Zn grain-boundary diffusion in the (11-24)[1-100] symmetric tilt GB of HCP Ru by DFT-r2SCAN (remark: this method missed its lab check) -> migration energy of the Zn–vacancy pair on Ru sites along [1-100] 1.63 eV, migration energy of the Zn–vacancy pair on Ru sites along [22-4-3] 1.67 eV, E_m(Zn_i) along [1-100], interstitial or interstitialcy 2.19 eV, E_m(Zn_i) along [22-4-3], interstitial or interstitialcy 1.86 eV